DFT results

compound  symmetry  case  method  remark  surface energy [J/m²]
TaZrCrC3(010) slab  Imm2  4.5 Å slab  WC  doubtful: it includes the strain energy of another functional's geometry  1.80
Zn2LaSrSi2(11-20) slab  P-3m1  8.4 Å slab  DFT (PBEsol)  -  1.27
Rb2AsOF5  I4mm  (100) surface, 8.9 Å film  SevenNet-0 (machine-learned potential)  -  0.15
Ra2PbTeO6  Fm-3m  (110) surface, 12.3 Å film  PET-MAD-S 1.6 (machine-learned potential)  -  0.70
Ga4Sr3(010) slab  Immm  11.8 Å slab  HSE06 hybrid DFT  doubtful: it includes the strain energy of another functional's geometry  0.80
CdHg4Se2Te3  R3m  (11-20) surface, 4.5 Å film  DFT-LDA  -  0.34
Ni3La3Ge2(110) slab  Cmcm  7.8 Å slab  BEEF-vdW  doubtful: it includes the strain energy of another functional's geometry  1.07
Pd2YGe2(100) slab  I4/mmm  8.4 Å slab  optB88-vdW  doubtful: it includes the strain energy of another functional's geometry  1.43